Computed values

Q: What does DFT (r2SCAN) give for a (010)-oriented film of Au<sub>3</sub>In<sub>5</sub>Sn (thickness ≈ 14 Å, indexed as {110} in the underlying cubic cell)?
A: The electron work function is 4.25 eV.